1. Rh3In [I4/mmm], Ge substituting for In, 1 in 8: HSE06 (remark: doubtful: it includes the strain energy of another functional's geometry) substitution energy -0.3 eV